When a (100)-oriented surface of KP (P2₁2₁2₁, orthorhombic) (9.0 Å film) is calculated with PBEsol+D3(BJ), the ionisation energy is 2.53 eV.
When Ga₆AuCu₅Mn₆ (P-62m, hexagonal) (middle pair) is calculated with HSE06 (remark: doubtful: it includes the strain energy of another functional's geometry), the pair interaction energy E_int (negative values indicate attraction) is -0.010 eV.
We ran SevenNet-l3i5 (machine-learned potential) on YTiCu3Pd3 (Pm) and found that its V/N is 15.7 Å3/atom.
When a (110)-oriented surface of ordered Hf₁.₅Zr₀.₅Pd (P4mm, tetragonal) (9.3 Å film) is calculated with PBEsol, the surface energy is 2.01 J/m².
We ran HSE06 on a (110)-oriented surface of Pd₃Ti₂ (Cmcm, orthorhombic) (17.8 Å film) (remark: doubtful: it includes the strain energy of another functional's geometry) and found that its surface energy is 1.84 J/m².
When BaSe₂S (P-42₁m, tetragonal) is calculated with PBEsol (remark: doubtful: two programs disagree under PBEsol), the reciprocal of the direction-averaged inverse hole effective mass is 0.745 mₑ.
We ran SOGGA on Ce2SeF4 (R-3m) and found that its maximum local spin moment is 0.958 μB.
When a vanadium-for-Mo substitution in Mn₃CrMo₂ (R-3m, rhombohedral) (1 in 8) is calculated with PBEsol (remark: doubtful: the cells may be in different spin or electronic states, so their differences needn't come from the stated change), the substitution energy is -0.06 eV.
We ran BEEF-vdW on a (100)-oriented surface of La₂NBi (P4/nmm, tetragonal) (4.8 Å film) (remark: doubtful: it includes the strain energy of another functional's geometry) and found that its surface energy is 0.69 J/m².
We ran r2SCAN on Co₃FeN₄ (P-43m, cubic) (remark: doubtful: the cell and its end members may not have kept one structure) and found that its mixing enthalpy with respect to F-43m CoN and F-43m FeN is -12.81 meV per atom.
We ran PBEsol on a Ti-for-Yb substitution (Ti_{Yb}) in HgYb (Pm-3m, cubic) (1 in 16) and found that its lattice parameter a is 3.642 angstrom, its average distance from the impurity site to the 8 nearest atoms is 3.022 angstrom and its change in cell volume per atom is -1.803 %.
When Cu substituting for Fe in CaIrFeGe2 (I-4m2) (1 in 5) is calculated with r2SCAN, the DOS within ~0.4 eV of E_F is 0.509 states/eV per atom, the spin polarization near the Fermi level is -6.95 %, the cell spin magnetic moment is 10.99 μB and the maximum local spin moment is 2.802 μB.